DFT results

Task: estimate the r2SCAN result for monoclinic Ca4RhSn [C2/c, monoclinic].
Answer: energy above the convex hull 36 meV/atom, cohesive energy Ec 3.36 eV per atom, DOS at the Fermi level 0.40 per eV per atom and unrenormalised electronic heat capacity coefficient 5.64 mJ/(mol K²)

Task: estimate the r2SCAN result for orthorhombic In3Sn2 [Immm, orthorhombic].
Answer: energy above the convex hull 101 meV/atom